[r²SCAN] MnSc2S4 (space group C2/m): S a-axis RMS displacement at 298 K = 0.087 Å, rms displacement of S along the b axis at 298 K = 0.084 Å, rms thermal displacement of S atoms parallel to c at 298 K = 0.083 Å
[r2SCAN+rVV10] Y2CBr2 (space group R-3m): rms thermal displacement of Y atoms parallel to c at 298 K = 0.090 Å, u_rms of Y perpendicular to c at 298 K = 0.077 Å, rms thermal displacement of C atoms parallel to c at 298 K = 0.098 Å, u_rms of C perpendicular to c at 298 K = 0.084 Å, rms thermal displacement of Br atoms parallel to c at 298 K = 0.096 Å, u_rms of Br perpendicular to c at 298 K = 0.099 Å
[r2SCAN+U] YCrTeO6 (space group P-31c): rms thermal displacement of O atoms parallel to c at 298 K = 0.079 Å, u_rms of O perpendicular to c at 298 K = 0.074 Å
[r2SCAN+U] CaMoSbO6 (space group C2/c): Sb a-axis RMS displacement at 298 K = 0.068 Å, rms displacement of Sb along the b axis at 298 K = 0.076 Å, rms thermal displacement of Sb atoms parallel to c at 298 K = 0.085 Å, O a-axis RMS displacement at 298 K = 0.091 Å, rms displacement of O along the b axis at 298 K = 0.095 Å, rms thermal displacement of O atoms parallel to c at 298 K = 0.093 Å
[r²SCAN] Mn3B4 (space group Immm): Mn a-axis RMS displacement at 298 K = 0.053 Å, rms displacement of Mn along the b axis at 298 K = 0.053 Å, rms thermal displacement of Mn atoms parallel to c at 298 K = 0.052 Å, B a-axis RMS displacement at 298 K = 0.057 Å, rms displacement of B along the b axis at 298 K = 0.066 Å, rms thermal displacement of B atoms parallel to c at 298 K = 0.061 Å
[r²SCAN] RbZn2(HPO4)(PO4) (space group P-1): O a-axis RMS displacement at 298 K = 0.146 Å, rms displacement of O along the b axis at 298 K = 0.141 Å, rms thermal displacement of O atoms parallel to c at 298 K = 0.139 Å
[r²SCAN] LuZnPO (space group R-3m): rms thermal displacement of Lu atoms parallel to c at 298 K = 0.068 Å, u_rms of Lu perpendicular to c at 298 K = 0.069 Å, rms thermal displacement of Zn atoms parallel to c at 298 K = 0.102 Å, u_rms of Zn perpendicular to c at 298 K = 0.087 Å, rms thermal displacement of P atoms parallel to c at 298 K = 0.077 Å, u_rms of P perpendicular to c at 298 K = 0.077 Å
[r²SCAN] stannite AZTS: rms thermal displacement of Ag atoms parallel to c at 298 K = 0.148 Å, u_rms of Ag perpendicular to c at 298 K = 0.203 Å, rms thermal displacement of Zn atoms parallel to c at 298 K = 0.132 Å, u_rms of Zn perpendicular to c at 298 K = 0.121 Å, rms thermal displacement of Sn atoms parallel to c at 298 K = 0.108 Å, u_rms of Sn perpendicular to c at 298 K = 0.104 Å
[r²SCAN] MnPt2 (space group I41/amd): rms thermal displacement of Mn atoms parallel to c at 298 K = 0.071 Å, u_rms of Mn perpendicular to c at 298 K = 0.072 Å, rms thermal displacement of Pt atoms parallel to c at 298 K = 0.062 Å, u_rms of Pt perpendicular to c at 298 K = 0.064 Å
[r²SCAN] Er2CuB4O10 (space group P21/c): B a-axis RMS displacement at 298 K = 0.058 Å, rms displacement of B along the b axis at 298 K = 0.062 Å, rms thermal displacement of B atoms parallel to c at 298 K = 0.058 Å, O a-axis RMS displacement at 298 K = 0.063 Å, rms displacement of O along the b axis at 298 K = 0.069 Å, rms thermal displacement of O atoms parallel to c at 298 K = 0.063 Å
[r2SCAN+rVV10] Sr2ZnAs2 (space group Ibam): Sr a-axis RMS displacement at 298 K = 0.108 Å, rms displacement of Sr along the b axis at 298 K = 0.102 Å, rms thermal displacement of Sr atoms parallel to c at 298 K = 0.105 Å, Zn a-axis RMS displacement at 298 K = 0.101 Å, rms displacement of Zn along the b axis at 298 K = 0.107 Å, rms thermal displacement of Zn atoms parallel to c at 298 K = 0.101 Å
[r2SCAN+rVV10] SbSiSe3 (space group R-3): rms thermal displacement of Sb atoms parallel to c at 298 K = 0.168 Å, u_rms of Sb perpendicular to c at 298 K = 0.119 Å, rms thermal displacement of Si atoms parallel to c at 298 K = 0.129 Å, u_rms of Si perpendicular to c at 298 K = 0.108 Å, rms thermal displacement of Se atoms parallel to c at 298 K = 0.137 Å, u_rms of Se perpendicular to c at 298 K = 0.120 Å
[r²SCAN] Na2Sb2(C2O4)F6 (space group C2/c): F a-axis RMS displacement at 298 K = 0.154 Å, rms displacement of F along the b axis at 298 K = 0.162 Å, rms thermal displacement of F atoms parallel to c at 298 K = 0.174 Å
[r²SCAN] Ca3Si2As4 (space group C2/c): As a-axis RMS displacement at 298 K = 0.093 Å, rms displacement of As along the b axis at 298 K = 0.087 Å, rms thermal displacement of As atoms parallel to c at 298 K = 0.089 Å
[r²SCAN] α-Zn2V2O7 (space group C2/c): O a-axis RMS displacement at 298 K = 0.130 Å, rms displacement of O along the b axis at 298 K = 0.118 Å, rms thermal displacement of O atoms parallel to c at 298 K = 0.113 Å
[r²SCAN] Ag2ZnF8 (space group P21/c): Ag a-axis RMS displacement at 298 K = 0.104 Å, rms displacement of Ag along the b axis at 298 K = 0.113 Å, rms thermal displacement of Ag atoms parallel to c at 298 K = 0.100 Å, Zn a-axis RMS displacement at 298 K = 0.101 Å, rms displacement of Zn along the b axis at 298 K = 0.126 Å, rms thermal displacement of Zn atoms parallel to c at 298 K = 0.098 Å